Simulation summary

* Ag adatom on free-standing monolayer 2H-WS2: r²SCAN+rVV10 (remark: not checked against measurements) formation energy when neutral (from fcc Ag) 2.45 eV
* an adatom of Mo on free-standing monolayer MoS2 (2H) under 2% biaxial tension: HSE06 (remark: the same atoms are lower as another defect; not checked against measurements) formation energy when neutral (from bcc Mo) 4.33 eV, formation energy when neutral (Mo-rich) 4.33 eV, formation energy when neutral (S-rich) 7.22 eV
* Pt atom at an interstitial site inside a suspended 2H-WSe2 monolayer: rev-vdW-DF2 (remark: the same atoms are lower as another defect; not checked against measurements) formation energy when neutral (from fcc Pt) 4.21 eV
* interstitial Fe inside the layer in free-standing monolayer 2H-MoSe2: rev-vdW-DF2 (remark: the same atoms are lower as another defect; not checked against measurements) formation energy when neutral (from bcc Fe) 3.31 eV